DFT results

## Rb6ZnTe4 (P63mc, No. 186)
r2SCAN+rVV10 results
formation energy: -1.13 eV/atom

## Mg3Ag4Al (I4/mmm)
DFT (r2SCAN) results
formation energy: -0.19 eV/atom

## SrNiGa3 (Cmcm, No. 63)
DFT (r2SCAN) results
formation energy: -0.47 eV/atom

## Ra4ZrRu3O12 (R-3m, No. 166)
DFT (r2SCAN) results
formation energy: -2.38 eV/atom